Crystal  Space group  Method  Result
HfZr4Zn5  P4/mmm  PET-OMat-S (machine-learned potential)  shear modulus (Hill average) 39.00 GPa; Young's modulus (Hill average) 104.2 GPa; elastic constant C11 128.8 GPa; elastic constant C12 95.05 GPa; elastic constant C13 95.11 GPa; elastic constant C33 129.2 GPa
Sn3CuAu2  R-3c  SevenNet-l3i5 (machine-learned potential)  shear modulus (Hill average) 16.46 GPa; Young's modulus (Hill average) 46.01 GPa; elastic constant C11 90.95 GPa; elastic constant C12 66.92 GPa; elastic constant C13 61.43 GPa; elastic constant C33 114.5 GPa
BiScBa2O6  Fm-3m  DFT (PBEsol)  shear modulus (Hill average) 85.07 GPa; Young's modulus (Hill average) 211.0 GPa; elastic constant C11 259.3 GPa; elastic constant C12 73.60 GPa; elastic constant C44 80.25 GPa
NbSrNO2  P4mm  DFT (PBEsol)  shear modulus (Hill average) 61.74 GPa; Young's modulus (Hill average) 156.1 GPa; energy relative to the Ima2 structure 34.31 meV/atom; Poisson's ratio (Hill average) 0.264; longitudinal speed of sound in a polycrystal 5.892 km/s